{"formula": "Mg3TiNi8Ga3Ge", "sg": "Pm-3m", "xc": "a learned potential, quasi-harmonic to first order, on a structure that the potential relaxed and DFT didn't", "thermal expansion coefficient along the c axis at room temperature from a machine-learned potential [ppm/K]": 15.7}
{"formula": "SrIr₂O₄", "sg": "Pnma", "xc": "a learned potential, quasi-harmonic to first order, on a structure that the potential relaxed and DFT didn't", "thermal expansion coefficient along the c axis at room temperature from a machine-learned potential [ppm/K]": 4.1}
{"formula": "Ca6Al7O16", "sg": "I-43d", "xc": "a learned potential, quasi-harmonic to first order, on a structure that the potential relaxed and DFT didn't", "thermal expansion coefficient along the c axis at room temperature from a machine-learned potential [ppm/K]": 5.0}
{"formula": "Ba₄Mo₆O₁₉", "sg": "I23", "xc": "a learned potential, quasi-harmonic to first order, on a structure that the potential relaxed and DFT didn't", "thermal expansion coefficient along the c axis at room temperature from a machine-learned potential [ppm/K]": 4.9}
{"formula": "Mn₃Co₄As₄", "sg": "P-43m", "xc": "a learned potential, quasi-harmonic to first order, on a structure that the potential relaxed and DFT didn't", "thermal expansion coefficient along the c axis at room temperature from a machine-learned potential [ppm/K]": 12.8}
{"formula": "Y₂WN₄", "sg": "Pnma", "xc": "a learned potential, quasi-harmonic to first order, on a structure that the potential relaxed and DFT didn't", "thermal expansion coefficient along the c axis at room temperature from a machine-learned potential [ppm/K]": 6.3}
{"formula": "Ti₃Fe₂Ga", "sg": "Fd-3m", "xc": "a learned potential, quasi-harmonic to first order, on a structure that the potential relaxed and DFT didn't", "thermal expansion coefficient along the c axis at room temperature from a machine-learned potential [ppm/K]": 10.2}
{"formula": "CaOs6Si4", "sg": "P-6m2", "xc": "a learned potential, quasi-harmonic to first order, on a structure that the potential relaxed and DFT didn't", "thermal expansion coefficient along the c axis at room temperature from a machine-learned potential [ppm/K]": -12.8}
{"formula": "HfWCo", "sg": "Imma", "xc": "a learned potential, quasi-harmonic to first order, on a structure that the potential relaxed and DFT didn't", "thermal expansion coefficient along the c axis at room temperature from a machine-learned potential [ppm/K]": 5.8}
{"formula": "ScIn₃S₆", "sg": "P-31c", "xc": "a learned potential, quasi-harmonic to first order, on a structure that the potential relaxed and DFT didn't", "thermal expansion coefficient along the c axis at room temperature from a machine-learned potential [ppm/K]": 1.8}